Simulation summary

## gaseous TaCl5(AsH3), name: (arsine)pentachlorotantalum
binary-encounter-Bethe (BEB) theory on G0W0 levels//ωB97X-D3(BJ) results
remark: not checked against measurements
σ_ion (total, electron impact, 12 eV): 0.620 Å²
σ_ion (total, electron impact, 15 eV): 4.14 Å²
σ_ion (total, electron impact, 20 eV): 11.2 Å²
σ_ion (total, electron impact, 30 eV): 20.0 Å²
σ_ion (total, electron impact, 50 eV): 26.3 Å²
σ_ion (total, electron impact, 70 eV): 27.1 Å²

## gaseous NbCl5(OMe2), name: pentachloro(dimethyl ether)niobium
binary-encounter-Bethe (BEB) theory on G0W0 levels//ωB97X-D3(BJ) results
remark: not checked against measurements
σ_ion (total, electron impact, 12 eV): 0.656 Å²
σ_ion (total, electron impact, 15 eV): 4.32 Å²
σ_ion (total, electron impact, 20 eV): 11.4 Å²
σ_ion (total, electron impact, 30 eV): 21.0 Å²
σ_ion (total, electron impact, 50 eV): 28.5 Å²
σ_ion (total, electron impact, 70 eV): 29.9 Å²

## gaseous AlH3(OMe2), name: (dimethyl ether)trihydridoaluminium
binary-encounter-Bethe (BEB) theory on G0W0 levels//ωB97X-D3(BJ) results
remark: not checked against measurements
σ_ion (total, electron impact, 12 eV): 0.650 Å²
σ_ion (total, electron impact, 15 eV): 2.03 Å²
σ_ion (total, electron impact, 20 eV): 4.76 Å²
σ_ion (total, electron impact, 30 eV): 8.63 Å²
σ_ion (total, electron impact, 50 eV): 11.5 Å²
σ_ion (total, electron impact, 70 eV): 12.0 Å²

## gaseous NbO(OMe)3, name: trimethoxooxoniobium
binary-encounter-Bethe (BEB) theory on G0W0 levels//ωB97X-D3(BJ) results
remark: not checked against measurements
σ_ion (total, electron impact, 12 eV): 0.468 Å²
σ_ion (total, electron impact, 15 eV): 2.31 Å²
σ_ion (total, electron impact, 20 eV): 6.55 Å²
σ_ion (total, electron impact, 30 eV): 12.9 Å²
σ_ion (total, electron impact, 50 eV): 18.7 Å²
σ_ion (total, electron impact, 70 eV): 20.4 Å²

## gaseous SiMe(OEt)3, name: triethoxy(methyl)silane
binary-encounter-Bethe (BEB) theory on G0W0 levels//ωB97X-D3(BJ) results
remark: not checked against measurements
σ_ion (total, electron impact, 12 eV): 0.474 Å²
σ_ion (total, electron impact, 15 eV): 2.82 Å²
σ_ion (total, electron impact, 20 eV): 9.01 Å²
σ_ion (total, electron impact, 30 eV): 18.5 Å²
σ_ion (total, electron impact, 50 eV): 26.7 Å²
σ_ion (total, electron impact, 70 eV): 28.7 Å²

## gaseous SiF3(NHMe), name: trifluoro(methylamino)silane
binary-encounter-Bethe (BEB) theory on G0W0 levels//ωB97X-D3(BJ) results
remark: not checked against measurements
σ_ion (total, electron impact, 12 eV): 0.138 Å²
σ_ion (total, electron impact, 15 eV): 0.468 Å²
σ_ion (total, electron impact, 20 eV): 2.05 Å²
σ_ion (total, electron impact, 30 eV): 5.46 Å²
σ_ion (total, electron impact, 50 eV): 8.95 Å²
σ_ion (total, electron impact, 70 eV): 10.2 Å²

## gaseous GeCl(OMe), name: chloro(methoxo)germanium
binary-encounter-Bethe (BEB) theory on G0W0 levels//ωB97X-D3(BJ) results
remark: not checked against measurements
σ_ion (total, electron impact, 12 eV): 0.362 Å²
σ_ion (total, electron impact, 15 eV): 1.86 Å²
σ_ion (total, electron impact, 20 eV): 4.55 Å²
σ_ion (total, electron impact, 30 eV): 8.26 Å²
σ_ion (total, electron impact, 50 eV): 11.2 Å²
σ_ion (total, electron impact, 70 eV): 11.7 Å²

## gaseous SF2, name: sulfur difluoride
binary-encounter-Bethe (BEB) theory on G0W0 levels//ωB97X-D3(BJ) results
remark: not checked against measurements
σ_ion (total, electron impact, 12 eV): 0.189 Å²
σ_ion (total, electron impact, 15 eV): 0.502 Å²
σ_ion (total, electron impact, 20 eV): 1.28 Å²
σ_ion (total, electron impact, 30 eV): 2.95 Å²
σ_ion (total, electron impact, 50 eV): 4.64 Å²
σ_ion (total, electron impact, 70 eV): 5.27 Å²

## gaseous c-C5HF7, name: 1,3,3,4,4,5,5-heptafluorocyclopentene
binary-encounter-Bethe (BEB) theory on G0W0 levels//ωB97X-D3(BJ) results
remark: not checked against measurements
σ_ion (total, electron impact, 12 eV): 0.00862 Å²
σ_ion (total, electron impact, 15 eV): 0.342 Å²
σ_ion (total, electron impact, 20 eV): 2.06 Å²
σ_ion (total, electron impact, 30 eV): 6.80 Å²
σ_ion (total, electron impact, 50 eV): 12.3 Å²
σ_ion (total, electron impact, 70 eV): 14.7 Å²

## gaseous SiH3CH2SiH2Me, name: 1,3-disilabutane
binary-encounter-Bethe (BEB) theory on G0W0 levels//ωB97X-D3(BJ) results
remark: not checked against measurements
σ_ion (total, electron impact, 12 eV): 0.195 Å²
σ_ion (total, electron impact, 15 eV): 2.03 Å²
σ_ion (total, electron impact, 20 eV): 5.85 Å²
σ_ion (total, electron impact, 30 eV): 11.0 Å²
σ_ion (total, electron impact, 50 eV): 14.4 Å²
σ_ion (total, electron impact, 70 eV): 14.8 Å²

## gaseous CuCl, name: copper monochloride
binary-encounter-Bethe (BEB) theory on G0W0 levels//ωB97X-D3(BJ) results
remark: not checked against measurements
σ_ion (total, electron impact, 12 eV): 0.369 Å²
σ_ion (total, electron impact, 15 eV): 1.24 Å²
σ_ion (total, electron impact, 20 eV): 2.49 Å²
σ_ion (total, electron impact, 30 eV): 4.26 Å²
σ_ion (total, electron impact, 50 eV): 6.00 Å²
σ_ion (total, electron impact, 70 eV): 6.65 Å²

## gaseous SiMeCl3, name: trichloro(methyl)silane
binary-encounter-Bethe (BEB) theory on G0W0 levels//ωB97X-D3(BJ) results
remark: not checked against measurements
σ_ion (total, electron impact, 12 eV): 0.0263 Å²
σ_ion (total, electron impact, 15 eV): 1.66 Å²
σ_ion (total, electron impact, 20 eV): 5.58 Å²
σ_ion (total, electron impact, 30 eV): 10.9 Å²
σ_ion (total, electron impact, 50 eV): 15.1 Å²
σ_ion (total, electron impact, 70 eV): 15.8 Å²

## gaseous SiF2ClBr, name: bromochlorodifluorosilane
binary-encounter-Bethe (BEB) theory on G0W0 levels//ωB97X-D3(BJ) results
remark: not checked against measurements
σ_ion (total, electron impact, 12 eV): 0.0135 Å²
σ_ion (total, electron impact, 15 eV): 0.972 Å²
σ_ion (total, electron impact, 20 eV): 3.27 Å²
σ_ion (total, electron impact, 30 eV): 6.99 Å²
σ_ion (total, electron impact, 50 eV): 10.3 Å²
σ_ion (total, electron impact, 70 eV): 11.1 Å²

## gaseous TaCl5(OH2), name: aquapentachlorotantalum
binary-encounter-Bethe (BEB) theory on G0W0 levels//ωB97X-D3(BJ) results
remark: not checked against measurements
σ_ion (total, electron impact, 12 eV): 0.380 Å²
σ_ion (total, electron impact, 15 eV): 3.45 Å²
σ_ion (total, electron impact, 20 eV): 9.38 Å²
σ_ion (total, electron impact, 30 eV): 17.1 Å²
σ_ion (total, electron impact, 50 eV): 23.0 Å²
σ_ion (total, electron impact, 70 eV): 24.1 Å²

## gaseous WCl5(NHtBu), name: (tert-butylamido)pentachlorotungsten
binary-encounter-Bethe (BEB) theory on G0W0 levels//ωB97X-D3(BJ) results
remark: not checked against measurements
σ_ion (total, electron impact, 12 eV): 1.00 Å²
σ_ion (total, electron impact, 15 eV): 5.17 Å²
σ_ion (total, electron impact, 20 eV): 13.9 Å²
σ_ion (total, electron impact, 30 eV): 25.6 Å²
σ_ion (total, electron impact, 50 eV): 34.7 Å²
σ_ion (total, electron impact, 70 eV): 36.3 Å²

## gaseous SiF2, name: silicon difluoride
binary-encounter-Bethe (BEB) theory on G0W0 levels//ωB97X-D3(BJ) results
remark: not checked against measurements
σ_ion (total, electron impact, 12 eV): 0.0859 Å²
σ_ion (total, electron impact, 15 eV): 0.400 Å²
σ_ion (total, electron impact, 20 eV): 1.22 Å²
σ_ion (total, electron impact, 30 eV): 2.82 Å²
σ_ion (total, electron impact, 50 eV): 4.35 Å²
σ_ion (total, electron impact, 70 eV): 4.89 Å²

## gaseous BCl2(OH), name: dichloro(hydroxy)borane
binary-encounter-Bethe (BEB) theory on G0W0 levels//ωB97X-D3(BJ) results
remark: not checked against measurements
σ_ion (total, electron impact, 12 eV): 0.00723 Å²
σ_ion (total, electron impact, 15 eV): 0.931 Å²
σ_ion (total, electron impact, 20 eV): 3.15 Å²
σ_ion (total, electron impact, 30 eV): 6.43 Å²
σ_ion (total, electron impact, 50 eV): 9.27 Å²
σ_ion (total, electron impact, 70 eV): 9.92 Å²

## gaseous Ti(CH2tBu)Cl3, name: trichloro(neopentyl)titanium
binary-encounter-Bethe (BEB) theory on G0W0 levels//ωB97X-D3(BJ) results
remark: not checked against measurements
σ_ion (total, electron impact, 12 eV): 0.281 Å²
σ_ion (total, electron impact, 15 eV): 3.45 Å²
σ_ion (total, electron impact, 20 eV): 10.2 Å²
σ_ion (total, electron impact, 30 eV): 19.4 Å²
σ_ion (total, electron impact, 50 eV): 26.7 Å²
σ_ion (total, electron impact, 70 eV): 28.0 Å²

## gaseous SiMe3(hfac), name: (hexafluoroacetylacetonato)trimethylsilane
binary-encounter-Bethe (BEB) theory on Hartree-Fock orbitals with an ωB97M-V threshold results
remark: not checked against measurements
σ_ion (total, electron impact, 12 eV): 0.220 Å²
σ_ion (total, electron impact, 15 eV): 1.19 Å²
σ_ion (total, electron impact, 20 eV): 4.91 Å²
σ_ion (total, electron impact, 30 eV): 12.9 Å²
σ_ion (total, electron impact, 50 eV): 21.5 Å²
σ_ion (total, electron impact, 70 eV): 24.6 Å²

## gaseous V(NtBu)F3, name: (tert-butylimido)trifluorovanadium
binary-encounter-Bethe (BEB) theory on G0W0 levels//ωB97X-D3(BJ) results
remark: not checked against measurements
σ_ion (total, electron impact, 12 eV): 0.134 Å²
σ_ion (total, electron impact, 15 eV): 1.01 Å²
σ_ion (total, electron impact, 20 eV): 4.81 Å²
σ_ion (total, electron impact, 30 eV): 11.0 Å²
σ_ion (total, electron impact, 50 eV): 16.9 Å²
σ_ion (total, electron impact, 70 eV): 18.8 Å²

## gaseous WF3Cl3, name: trichlorotrifluorotungsten
binary-encounter-Bethe (BEB) theory on G0W0 levels//ωB97X-D3(BJ) results
remark: not checked against measurements
σ_ion (total, electron impact, 12 eV): 0.0132 Å²
σ_ion (total, electron impact, 15 eV): 1.28 Å²
σ_ion (total, electron impact, 20 eV): 4.76 Å²
σ_ion (total, electron impact, 30 eV): 10.3 Å²
σ_ion (total, electron impact, 50 eV): 15.3 Å²
σ_ion (total, electron impact, 70 eV): 16.8 Å²

## gaseous Si(iPr)F3, name: trifluoro(isopropyl)silane
binary-encounter-Bethe (BEB) theory on G0W0 levels//ωB97X-D3(BJ) results
remark: not checked against measurements
σ_ion (total, electron impact, 12 eV): 0.0220 Å²
σ_ion (total, electron impact, 15 eV): 0.612 Å²
σ_ion (total, electron impact, 20 eV): 3.04 Å²
σ_ion (total, electron impact, 30 eV): 7.65 Å²
σ_ion (total, electron impact, 50 eV): 12.0 Å²
σ_ion (total, electron impact, 70 eV): 13.5 Å²

## gaseous TaCl4(NHMe), name: tetrachloro(methylamido)tantalum
binary-encounter-Bethe (BEB) theory on G0W0 levels//ωB97X-D3(BJ) results
remark: not checked against measurements
σ_ion (total, electron impact, 12 eV): 0.419 Å²
σ_ion (total, electron impact, 15 eV): 3.29 Å²
σ_ion (total, electron impact, 20 eV): 9.07 Å²
σ_ion (total, electron impact, 30 eV): 16.7 Å²
σ_ion (total, electron impact, 50 eV): 22.6 Å²
σ_ion (total, electron impact, 70 eV): 23.6 Å²

## gaseous CoOCl2, name: dichlorooxocobalt
binary-encounter-Bethe (BEB) theory on Hartree-Fock orbitals with an ωB97M-V threshold results
remark: not checked against measurements; Hartree-Fock's electronic state differs from DFT's, so it's rougher
σ_ion (total, electron impact, 12 eV): 0.0198 Å²